Computed values

titanite-type CaGe₂O₅ in C2/c, -2% uniaxial strain along [010] by r²SCAN => static dielectric constant 11.1 [measured: unstrained CaGe2O5 (phase not stated): static permittivity = 10.9 (ceramic, at 10 GHz)]
Cs₂SrI₃Cl in Immm, on the lattice of Cs2CaI3Cl by HSE06 => theoretical smallest direct gap 5.125 eV
SnPt₂S₄Se₂ in P3m1 by HSE06+D3(BJ) => volume 19.4 Å³/atom
ScSbO4 in Cmmm by LMBJ => hole mass (harmonic mean over directions) 2.232 m_e
Ti4Pt4Sn3Si in P-43m by PET-OMAD-S (machine-learned potential) => transverse speed of sound in a polycrystal 2.424 km/s, elastic Debye temperature 304.7 K
IrCu3Al2 in Cmmm by HSE06 => bulk modulus 150 GPa
Nb₅Mo₃ in P4/mmm, at 3 GPa by HSE06 => lowest optical phonon at the zone centre (negative if imaginary) 47.18 cm⁻¹
ZrHfSn in P4/nmm by SCAN (remark: doubtful: it includes the strain energy of another functional's geometry) => formation energy -0.52 eV/atom
Rh₃Ga in P6₃/mmc by PET-MAD-S 1.6 (machine-learned potential) => elastic constant C44 25.07 GPa, Poisson's ratio (Hill average) 0.394, longitudinal speed of sound in a polycrystal 5.043 km/s, transverse speed of sound in a polycrystal 2.111 km/s, elastic Debye temperature 296.6 K
In₄NPAs₂ in R3m by HSE06 => bulk modulus 70 GPa
CaMgSn2O6 in Imm2 by r²SCAN+D3(BJ) => volume 11.8 Å³/atom
chalcostibite CuSbS₂, +3.6% uniaxial strain along [100], other dimensions held by r²SCAN+D3(BJ) => energy relative to the unstrained cell 9.075 meV/atom, uniaxial stress, positive in tension 3.831 GPa